Simulation summary

Formula, Space group, Method, Remark, Energy of formation [eV per atom]
Y3AgZn2, P4/mmm, HSE06, doubtful: it includes the strain energy of another functional's geometry, -0.38
PtPd4Ag3Au, Imm2, PET-OMAD-S (machine-learned potential), -, -0.03